compound; space group; case; theory; remark; result
tetragonal (P42/nmc) ZrO₂ co-doped with 12.5 at.% Ga and 12.5 at.% Ta (cation basis); -; zero stress, one Zr₂₄Ga₄Ta₄O₆₄ special quasirandom structure (SQS); r²SCAN+rVV10; the tetragonal cell is distorted, and is tetragonal only on average; "mean BEC of Ga 3.48 e; mean BEC of Zr 5.38 e; mean BEC of Ta 6.31 e; mean BEC of O -2.63 e"
Si-substituted wurtzite GaN (cation-site fraction 12.5%) with compensating cation vacancies (cation-site fraction 4.17%); -; zero stress, one Ga₄₀Si₆N₄₈ special quasirandom structure (SQS); PBEsol; not checked against measurements; "static dielectric constant in the c-plane, strain-clamped 10.11; κ_33 (static, fixed strain) 11.18"
Si(OH)-NH + F⁻ reaction (aq, Si–N cleavage, corner site of the Si₄(NH)₆ cage model of silicon nitride, other corners bearing H); -; 3 added explicit waters, c(etchant) = 1 mol/L, along the associative path; ωB97M-V/SMD//B3LYP-D4; this method missed its lab check; ΔG_PC relative to isolated reactants (T = 25 °C) -60.8 kJ/mol
beta-Si3N4; P63/m; vacancy of Si, charge -3, spin 1/2, about Cs symmetry, nucleus: N with 2 Si at 1.66 Å, 2.64 Å from the atom with the most spin; r²SCAN on HSE06 geometries; -; "e²Qq/h (¹⁴N) -1.75 MHz; N↑ − N↓ in the atom's Voronoi cell 0.148 electrons"
Sn-doped 3C-SiC (F-43m) with 6.25% of the C sites substituted (3.0×10²¹ cm⁻³); -; neutral dopants on a regular lattice, r2SCAN cell of the dopant-free crystal, SOC off; LAK on r²SCAN geometries; not checked against measurements; "v_doped/v_undoped (conduction band velocity, supercell folding corrected, at the filling level for one electron per dopant) 1.02; spectral weight of the unfolded conduction band at the level corresponding to one electron per dopant 73 %; Sn contribution to the conduction band at the energy reached by filling it with one electron per dopant 9.3 %; CB weight on replaced host atom (undoped, at E_F for n = N_dopant) 1.4 %"
amorphous TiO2 with 4.1 OH per nm²; -; "bis(ethylcyclopentadienyl)ruthenium adsorbed on a full inhibitor layer of acetylacetone (enol) (bound by Hacac + OH* → C5H7O2* + H2O; 2.0 per nm²), 1.46 nm² cell, gas at 10 Pa"; transition-state theory on HSE06-D3(BJ)//r²SCAN+rVV10; "not checked against measurements; one patch of a glass that a learned potential made; with estimated vibrations"; log10 of the fractional coverage of physisorbed or chemisorbed intact molecules in equilibrium with the gas at 250 °C, not counting reactions -2.8
freestanding (001)-oriented Hf₀.₅Zr₀.₅O₂ thin film 3 cation layers thick, cut from the ferroelectric orthorhombic Pca2_1 phase; -; polar axis along c, alternating Hf and Zr planes, clean surfaces; r²SCAN+rVV10; "not checked against measurements; it may have no barrier to the lower form; only metastable; the k-mesh can miss a band edge"; "ionization energy at the positive polar face 4.86 eV; ionisation potential at the negatively polarised face 7.25 eV; electron affinity E_vac − E_C on the side with positive bound polarization charge 2.34 eV; P− surface electron affinity 4.72 eV; calculated VBM–CBM gap (counting any surface states) 2.52 eV"
romarchite (SnO); -; boron at an interstitial site (Bᵢ); HSE06; -; minimum B–O interatomic distance in charge state +1 1.36 Å
V_O near the a-Al₂O₃/a-In₃GaZn₂O₈ interface; -; z = 2.8 Å into a-In₃GaZn₂O₈ (z = 0 at interface 2), bonding neighbors: 1 Ga, 1 In, 1 Zn; r2SCAN; "one site in one model; one charge is only metastable; the glass itself may hold the carrier; includes a wider rearrangement of the stack; not converged with the cell's size; the same calculation in HSE06 missed its lab check"; +1/0 CTL referenced to the VBM of amorphous In₃GaZn₂O₈ 1.30 eV
silicon oxycarbide (amorphous, 9 at% C, 0 at% H, model formula Si₄₂C₁₀O₆₄); -; one Kr atom, in the ring of 7 Si and 7 O forming one cell's limiting constriction, whose centre lies 2.28 Å from the nearest atom of the undistorted network, shortest contact 2.65 Å for Kr···O; PBE0-D3(BJ) on r²SCAN+rVV10 geometries; "not checked against measurements; the glass is a bond-switching model"; "energy barrier for permeation from the gas phase to the highest saddle point on the most favourable path through the glass 1.61 eV; migration energy E_m (deepest site to the peak of the lowest-barrier path across the glass) 1.96 eV"
clean InAs(110); -; "reaction Al(CH3)3(g) → Al(CH3)2* + CH3* (dissociative adsorption; Al(CH3)2 goes to the As atom and CH3 to the In atom) at two bonded surface atoms (bare In and bare As), 1.57 nm² cell"; ωB97M-V//r²SCAN+rVV10; not checked against measurements; "ΔE_ads before reaction (negative if bound) -1.21 eV; product energy referenced to the separated reactants -1.17 eV"
atomic Cl adsorbed on Ni-terminated δ-Ni₂Si(100) (axes b < a < c); -; cell cross-section 1.05 nm^2; optB88-vdW//rev-vdW-DF2; "not checked against measurements; the surface itself rearranges"; average formation energy per adsorbate at a coverage of 9.6 nm⁻², relative to gas-phase Cl₂ -1.61 eV